Computed values

r2SCAN meta-GGA run on Sr2P2S6 in P21/c, #14 finished: electron mass (at 16° from the normal to the bc plane) = 0.66 m_e, electron mass (at 16° from c) = 2.6 m_e, electron mass (along b) = 4.2 m_e